## sodium barium iridium hydride (NaBaIrH6) (F-43m), iridium-site manganese, 1 in 4
PBEsol results
total spin moment ms of the cell: 2 μ_B
maximum atom-resolved spin moment: 2.053 μ_B

## Y2TeSe (11-20) surface (P63/mmc), 10.2 Å film
PBEsol results
mean distance to the closest neighbouring atom: 2.809 angstrom
geometric slab thickness excluding atomic radii: 8.540 angstrom
shortest interatomic distance: 2.697 angstrom

## Pt2NiCu4 intermetallic (C2/m)
EAM (force field) results
mean atomic volume: 12.3 Å³ per atom

## yttrium hafnium platinum silicide (Y2HfPt3Si4) (P-4m2)
BLYP results
N(E) within ~0.4 eV of EF: 0.350 states/eV per atom

## Pd12AuIn3 intermetallic (P4/mmm), indium-site zinc (site 2 of 2), 1 in 6
BEEF-vdW results
substitution energy: 0.54 eV

## WSi5C5N (P1), middle pair
r2SCAN results
N(E) within ~0.4 eV of EF: 0.407 states/eV per atom
pair association energy (negative favors association): -0.002 eV

## Au7Zn2Ga2 (Imm2), (010) surface, 18.5 Å film
r2SCAN+SOC results
remark: doubtful: it includes the strain energy of another functional's geometry
specific surface energy: 0.63 J/m^2

## BaSrPt2Sn6 intermetallic (Amm2)
r2SCAN results
bulk modulus B: 69 GPa

## La7Rh3 intermetallic (P63mc), rhodium-site iridium, 1 in 12
mBEEF results
remark: doubtful: it includes the strain energy of another functional's geometry
substitution energy: -0.03 eV

## Ba5AuAg4 intermetallic (P4/mmm), (110) face, 8.5 Å film
r2SCAN results
mean distance to the closest neighbouring atom: 3.421 angstrom
geometric slab thickness excluding atomic radii: 5.877 angstrom
shortest interatomic distance: 3.291 angstrom

## scandium indium aluminum nitride (Sc4InAl2N7) (R-3m)
PBEsol results
c13: 99.05 GPa
c33: 455.4 GPa
c44: 127.3 GPa
Poisson's ratio (Hill): 0.235

## Ta3W2Mo3 intermetallic (R-3m)
PBEsol results
N(E) within ~0.4 eV of EF: 0.543 states/eV per atom

## SiSSe (Cmmm), selenium-site tellurium, 1 in 16
HSE12s results
calculated maximum bandgap in the neighbourhood of the Fermi energy: 2.963 eV
calculated highest occupied to lowest unoccupied eigenvalue gap: 2.963 eV

## Pt5PdCu6 intermetallic (P2/m)
EAM (force field) results
mean atomic volume: 12.8 Å³ per atom

## MoTlOI4 (C2), two-dimensional (2D) nanosheet, 3 layers
r2SCAN+rVV10 results
remark: not the ground state
magnetic moment per atom: 0.14 μB per atom

## Heusler Co2MnGa, gallium-site tungsten, 1 in 8
PBEsol+DMFT results
largest paramagnetic-state d-shell local moment at long times: 3.489 μ_B
max. instantaneous d moment: 3.657 μ_B

## vanadium phosphide (V3P) (I-4), (110) face, 13.1 Å film
PBEsol results
work function φ: 3.82 eV

## CaLaRh4In2 intermetallic (P-6m2), neutral lanthanum antisite on the indium site, 32-atom cell, from the pure elements
HSE06 results
remark: doubtful: it includes the strain energy of another functional's geometry
E_form: -0.55 eV

## Ca5SbP2 (Fmmm), Te substituting for P, 1 in 8
r2SCAN results
N(E) within ~0.4 eV of EF: 0.274 states/eV per atom

## Sr5AgZn4 intermetallic (P4/mmm), (110) face, 8.1 Å film
HSE06 results
N(E) within ~0.2 eV of EF: 0.740 states/eV per atom

## Au5Ag4Zn intermetallic (P4/mmm)
vdW-DF3-opt1 results
remark: doubtful: it includes the strain energy of another functional's geometry
E_f: -0.10 eV atom⁻¹

## titanium germanide (Ti3Ge) (Cmcm), (100) face, 9.0 Å film
r2SCAN results
work function φ: 3.22 eV

## rubidium copper fluoride (Rb2CuF5) (P4/mmm), neutral vacancy on the rubidium sublattice, 32-atom cell, from the pure elements
vdW-DF-cx results
remark: doubtful: it includes the strain energy of another functional's geometry
E_form: 6.67 eV

## Ir6Pt4NiPd intermetallic (P-1)
MS0 results
remark: doubtful: it includes the strain energy of another functional's geometry
enthalpy of mixing ΔH_mix from the C2/m end members Ir3Pt2Ni and Ir3Pt2Pd: 1.907 meV/atom

## yttrium copper oxide (YCuO3) (Pbcm)
r2SCAN+rVV10 results
mean atomic volume: 11.9 Å³ per atom

## YLuSc2O6 (R3), neutral Y vacancy, 40-atom cell
HSE06 results
calculated maximum bandgap in the neighbourhood of the Fermi energy: 4.054 eV
calculated highest occupied to lowest unoccupied eigenvalue gap: 1.888 eV
total spin moment ms of the cell: 3 μ_B
maximum atom-resolved spin moment: 0.735 μ_B

## IrCuAl2 intermetallic (Cmme), iridium-site lead, 12.5% Pb
optB88-vdW results
N(E) within ~0.4 eV of EF: 0.275 states/eV per atom

## tin oxide (Sn3O4) (P21/c), oxygen-site arsenic (site 1 of 2), 1 in 16
r2SCAN+D3(BJ) results
a: 7.945 angstrom
b: 5.010 angstrom
c-axis lattice parameter: 5.892 angstrom
avg. dopant–NN distance (3 neighbors): 2.589 angstrom
atomic volume change ΔΩ/Ω0: 3.157 %

## MoOCl3 (P21/c), neutral vacancy on the oxygen sublattice, 40-atom cell
HSE12 results
calculated maximum bandgap in the neighbourhood of the Fermi energy: 2.400 eV
calculated highest occupied to lowest unoccupied eigenvalue gap: 2.400 eV
total spin moment ms of the cell: 10 μ_B
maximum atom-resolved spin moment: 2.138 μ_B

## niobium vanadium boride (NbVB) (I4/mmm), (001) face, 19.5 Å film
MGGAC results
calculated band gap Eg: 0.00 eV

## scandium indium nitride (Sc2InN) (Cmcm), (001) face, 9.0 Å film
HSE12 results
calculated band gap Eg: 0.00 eV

## Ni8Au (I4/mmm), Pd substituting for Ni (next to 2 Au and 10 Ni), 12.5% Pd
mBEEF results
N(E) within ~0.4 eV of EF: 1.031 states/eV per atom
electron spin polarization in an energy window around EF: -72.09 %
total spin moment ms of the cell: 5.672 μ_B
maximum atom-resolved spin moment: 0.832 μ_B